At the HSE06 level, CoAu2CuSn2 (Immm, orthorhombic) (+1.5% uniaxial strain along [100], other dimensions held) (remark: not the ground state) shows a calculated band gap of 0.00 eV.
According to TPSS, Cs2OsO2F4 (C2/m, monoclinic) (+2.4% uniaxial strain along [001]) has a calculated band gap of 1.43 eV.
At the r2SCAN+rVV10 level, ordered ZnSn0.5Si0.5O3 (R3, rhombohedral) (+3.6% biaxial strain in the (11-20) plane, other dimensions held) shows a calculated band gap of 2.15 eV.
According to PBEsol, LiZn2ScO4 (I-42m, tetragonal) (on the lattice of LiZn2AlO4) has a calculated band gap of 2.85 eV.